Computed values

crystal & system & functional & remark & result \\
\hline
clean Ru(0001) & bis(2,4-dimethylpentadienyl)ruthenium adsorbed on a full inhibitor layer of (dimethylamino)trimethylsilane (bound by SiMe3(NMe2) → SiC5H14N* + ½ H2; 1.9 per nm²), supercell area of 1.57 nm² & r2SCAN+rVV10 & - & shortest carbon–hydrogen distance, from the molecule to an inhibitor 2.59 Å \\
bare c-TaN(100) (distorted) & tetrakis(dimethylamido)hafnium adsorbed on a full inhibitor layer of ethanol (bound by EtOH → C2H5O* + ½ H2; 7.8 per nm²), less one molecule per cell,, supercell area of 1.54 nm² & r2SCAN+rVV10 & its electronic state is in doubt; the ideal slab's distortion is peculiar to this cell & shortest carbon–hydrogen distance, from the molecule to an inhibitor 2.64 Å; Δz of the precursor's Hf from the undisturbed layer's top heavy atom, positive above it 3.7 Å; Bader charge of the adsorbate 0.01 e \\
pristine TiN(100) & Mo(CO)6 adsorbed on a full inhibitor layer of methanethiol (bound by MeSH → CH3S* + ½ H2; 6.2 per nm²), less one molecule per cell,, supercell area of 1.78 nm² & r2SCAN+rVV10 & - & shortest carbon–hydrogen distance, from the molecule to an inhibitor 2.78 Å; Δz of the precursor's Mo from the undisturbed layer's top heavy atom, positive above it 3.8 Å; Bader charge of the adsorbate -0.02 e \\
clean Cu(111) & tricarbonyl(trimethylenemethane)ruthenium adsorbed on a full inhibitor layer of butanoic acid (bound by nPrCOOH → C4H7O2* + ½ H2; 6.1 per nm²), supercell area of 1.48 nm² & r2SCAN+rVV10 & - & shortest carbon–hydrogen distance, from the molecule to an inhibitor 2.64 Å; Δz of the precursor's Ru from the undisturbed layer's top heavy atom, positive above it 3.2 Å; Bader charge of the adsorbate 0.00 e \\
amorphous Si2N2O with 1.7 NH2, 3.4 OH and 3.4 NH per nm² & tetrakis(dimethylamido)hafnium adsorbed on a full inhibitor layer of (dimethylamino)trimethylsilane (bound by SiMe3(NMe2) + H* → SiC3H9* + C2H7N; 2.5 per nm²), 1.18 nm² cell & r2SCAN+rVV10 & one patch of a glass that a learned potential made; the slab has a lower form & shortest carbon–hydrogen distance, from the molecule to an inhibitor 2.65 Å; Δz of the precursor's Hf from the undisturbed layer's top heavy atom, positive above it 2.0 Å; Bader charge of the adsorbate 0.01 e \\
clean Co(0001) & bis(cyclopentadienyl)cobalt adsorbed on a full inhibitor layer of acetic acid (bound by AcOH → C2H3O2* + ½ H2; 6.8 per nm²), supercell area of 1.47 nm² & r2SCAN+rVV10 & - & shortest carbon–hydrogen distance, from the molecule to an inhibitor 2.86 Å; Δz of the precursor's Co from the undisturbed layer's top heavy atom, positive above it 4.5 Å; Bader charge of the adsorbate 0.02 e \\